Computed values

Task: estimate the HSE06 on r2SCAN geometries result for an O atom (bonded to 2 Ga and 1 Zn; 2.75 Å from the defect) at interstitial H (charge +1; as a hydroxyl; nearest metals Zn at 2.3 Å, Ga at 2.6 Å, Ga at 2.6 Å, Zn at 2.6 Å and Zn at 2.7 Å) in amorphous Ga-Zn-O with Ga:Zn = 1:1 (remark: such values missed their lab check; a learned potential made the glass).
Answer: quadrupole coupling C_Q of ¹⁷O 3.99 MHz

Task: estimate the HSE06 on r2SCAN+rVV10 geometries result for zincblende BeO with 33.3% Zn cation substitution (0 GPa, Be32Zn16O48 quasirandom supercell, single configuration) (remark: not checked against measurements).
Answer: energy relative to the wurtzite phase 3.0 meV per formula unit

Q: What does PBEsol on HSE06 geometries give for S on N's site next to a vacancy of Al in wurtzite AlN (space group P63mc) (charge +1, spin 3/2, about Cs symmetry, nucleus: Al with 4 N at 1.87 to 1.88 Å, 1.88 Å from the atom with the most spin, mean of 2 alike) (remark: the ground state is unsure; the isotropic part lacks core polarization)?
A: The isotropic ²⁷Al hyperfine coupling a is -7.69 MHz and the axial ²⁷Al hyperfine coupling b (A∥ = a + 2b) is 0.41 MHz.

Task: estimate the harmonic transition-state theory on rev-vdW-DF2 result for the surface reaction (CH3)3CNH2_ads → (CH3)3CNH_ads + H_ads on Mo(110) with 3.6 × 10¹⁴ cm⁻² of preadsorbed PF3 (surface cell area 1.12 nm²) (remark: this method missed its lab check on clean surfaces' barriers; any barrier to entering the layer is left out; may be too fast, as any rise to the separated fragments isn't counted).
Answer: log10 of the reaction probability per collision from the gas (300 °C, if the layer doesn't block it) 0.0